Calculated properties

Crystal & Space group & Theory & Result \\
\hline
CoNi$_{14}$Al & Amm2, #38 & r2SCAN & principal EFG component V$_{zz}$ at the Co site -3.86 ×10²¹ V/m²; Co-site field-gradient asymmetry parameter 0.50; magnitude of C$_{Q}$(Co) 39.2 MHz; max. NQR freq. (Co) 8.18 MHz; principal EFG component V$_{zz}$ at the Al site 0.14 ×10²¹ V/m²; Al-site field-gradient asymmetry parameter 0.26 \\
Sc$_{5}$TaRu$_{6}$ & Cmmm, #65 & r2SCAN & ε″ (interband, 3 eV) 16; ε″ (interband, 5 eV) 13 \\
Zr8Co2Rh & C2/m & r2SCAN & principal EFG component V$_{zz}$ at the Co site 5.41 ×10²¹ V/m²; Co-site field-gradient asymmetry parameter 0.60; magnitude of C$_{Q}$(Co) 55.0 MHz; max. NQR freq. (Co) 11.3 MHz; principal EFG component V$_{zz}$ at the Rh site -3.96 ×10²¹ V/m²; Rh-site field-gradient asymmetry parameter 0.13 \\
BaAu$_{4}$In$_{2}$ & I4/mmm, #139 & r2SCAN & bulk modulus K 74 GPa \\
Cs$_{3}$KSb$_{2}$O$_{5}$ & Cm, #8 & r²SCAN+rVV10 & calculated E$_{g}$^dir 2.73 eV; calculated E$_{g}$ (with SOC) 2.72 eV \\
Te$_{2}$SO$_{7}$ & Pmn2$_{1}$, #31 & r²SCAN+rVV10 shifted to the HSE06 gap & RI (long-wavelength limit) 1.96; electronic contribution to the dielectric constant 3.83; real part of the complex refractive index at 589 nm 2.00; long-wavelength refractive-index anisotropy 0.042; birefringence at a wavelength of 589 nm 0.043; constringence 29 \\
Zn$_{4}$Al$_{3}$ & C2/m, #12 & r2SCAN & volume-normalized absorption cross section of a small nanosphere in water (400–700 nm) 4.2 μm²/μm³; volume-normalized absorption cross section of a small nanosphere in water (700–1350 nm) 1.5 μm²/μm³ \\
Sc$_{5}$TiGa$_{6}$ & C2/m, #12 & r2SCAN & principal EFG component V$_{zz}$ at the Ti site 0.73 ×10²¹ V/m²; Ti-site field-gradient asymmetry parameter 0.96; magnitude of C$_{Q}$(Ti) 4.37 MHz; max. NQR freq. (Ti) 0.844 MHz \\